First-principles data

## polar orthorhombic HfO₂ [Pca2₁, no. 29], Sr replacing Hf complexed with Y replacing Hf
PBE0 results
remark: the host may rearrange around Sr_Hf–Y_Hf(+1); the host may rearrange around Sr_Hf(+1)
binding energy (positive if they attract) (Sr_Hf(+1) + Y_Hf(0) → Sr_Hf–Y_Hf(+1)): 0.43 eV